First-principles data

Q: What does r2SCAN give for monoclinic Fe2Sc3Si4 (C2/m)?
A: The bulk resistivity times mean free path along the axis where the product is largest is 58.8 ×10⁻¹⁶ Ω m².

Task: estimate the r2SCAN result for triclinic PuNaAs2O7 (P1).
Answer: E(VB) − E(VB−1) in the spin channel of the valence-band maximum 0.02 eV

Task: estimate the r2SCAN result for orthorhombic Ni3Zr2 (Cmce).
Answer: width of the hyperbolic region 0.00 eV and average interband ε₂ between 800 and 2500 nm 49

Q: What does r2SCAN give for tetragonal ordered Rb0.5Na0.5CuF4 (I-4)?
A: The ab-plane hole mass is 12 m₀ and the effective mass of holes in the c direction is 40 m₀.

Q: What does r2SCAN give for monoclinic V2Bi4O11 (Cm)?
A: The [10−1]-direction electron mass is 3.1 m₀, the [101]-direction electron mass is 4.4 m₀ and the me* along b is 7.6 m₀.

Task: estimate the r2SCAN result for triclinic Mg2CuTeO6 (P1).
Answer: hull distance 46 meV atom⁻¹, E_coh per atom 4.47 eV per atom, density ρ 5.21 g cm⁻³ and DFT+SOC formation energy -1.802 eV per atom

Task: estimate the r2SCAN+rVV10 result for CsYSe4 (P4/nbm).
Answer: ab-plane effective electron mass 0.36 m₀ and electron effective mass along the c axis 2.7 m₀

Q: What does r2SCAN give for orthorhombic Al5Ag5SrBa (Amm2)?
A: The average Bader charge of Ba is 1.24 e, the average Bader charge of Sr is 1.40 e, the average Bader charge of Ag is -1.28 e and the average Bader charge of Al is 0.75 e.